With MACE-MPA-0+D3(BJ) (machine-learned potential), we obtain for Sc4In2GaAlN8 (Cm) (uniaxial strain ∥ [010]: +4.5%, transverse dimensions constant) an energy difference ΔE with respect to the unstrained lattice of 25.27 meV/atom and a σ (uniaxial, tension positive) of 15.47 GPa.
Calculations on Sn2Si3Ge5 (I-4m2) ((001) plane strained biaxially by +2.4%, remaining dimensions unchanged) with GFN1-xTB (tight binding) yield an energy difference ΔE with respect to the unstrained lattice of 13.43 meV/atom and a direction-averaged in-plane stress σip (positive for tension) of 3.382 GPa.
Calculations on TiMoSi2 (P21/m) (-3.6% axial strain in the [001] direction) with MACE-MPA-0 (machine-learned potential) (remark: doubtful: it relaxed to a cell whose proportions differ from the given one's by over 8%) yield an energy difference ΔE with respect to the unstrained lattice of 7.509 meV/atom and a σ (uniaxial, tension positive) of -4.295 GPa.
Calculations on spinel CdGa2O4 (Fd-3m) (-2% uniaxial strain along [110]) with PET-MAD-S 1.6 (machine-learned potential) yield an energy difference ΔE with respect to the unstrained lattice of 2.384 meV/atom and a σ (uniaxial, tension positive) of -3.276 GPa.
With CHGNet 0.3.0 (machine-learned potential), we obtain for sodium tungstate (Fd-3m) (-4.5% axial strain in the [111] direction) an energy difference ΔE with respect to the unstrained lattice of 4.224 meV/atom and a σ (uniaxial, tension positive) of -2.048 GPa.
Calculations on AgInPCl (P3m1) (+4.5% isotropic strain within the (10-10) plane) with PET-OMAD-S+D3(BJ) (machine-learned potential) yield an energy difference ΔE with respect to the unstrained lattice of 23.11 meV/atom and a direction-averaged in-plane stress σip (positive for tension) of 3.345 GPa.
Calculations on Hf3ZrSi4S4 (I4mm) (+0.8% isotropic strain within the (100) plane) with CHGNet 0.3.0+D3(BJ) (machine-learned potential) yield an energy difference ΔE with respect to the unstrained lattice of 1.835 meV/atom and a direction-averaged in-plane stress σip (positive for tension) of 2.130 GPa.
Calculations on HfWTi2Si4 (Pm) ((010) plane strained biaxially by +3%, remaining dimensions unchanged) with SevenNet-l3i5 (machine-learned potential) yield an energy difference ΔE with respect to the unstrained lattice of 30.38 meV/atom and a direction-averaged in-plane stress σip (positive for tension) of 9.876 GPa.
With PET-OMat-S (machine-learned potential), we obtain for Ti2TaAlC2 (P63/mmc) (-3.6% biaxial strain in the (0001) plane, other dimensions held) an energy difference ΔE with respect to the unstrained lattice of 50.21 meV/atom and a direction-averaged in-plane stress σip (positive for tension) of -18.62 GPa.
Calculations on wolframite-type magnesium tungstate (P2/c) (-3% isotropic strain within the (010) plane) with MACE-MPA-0+D3(BJ) (machine-learned potential) yield an energy difference ΔE with respect to the unstrained lattice of 16.74 meV/atom and a direction-averaged in-plane stress σip (positive for tension) of -8.187 GPa.
With MACE-MPA-0+D3(BJ) (machine-learned potential), we obtain for In9Al2GaTe3Se9 (P31m) (-1% isotropic strain within the (0001) plane) an energy difference ΔE with respect to the unstrained lattice of 1.577 meV/atom and a direction-averaged in-plane stress σip (positive for tension) of -0.849 GPa.
Calculations on Ti2CoNiSi2 (Amm2) (+3% biaxial strain in the (010) plane) with MACE-MPA-0 (machine-learned potential) yield an energy difference ΔE with respect to the unstrained lattice of 18.41 meV/atom and a direction-averaged in-plane stress σip (positive for tension) of 7.261 GPa.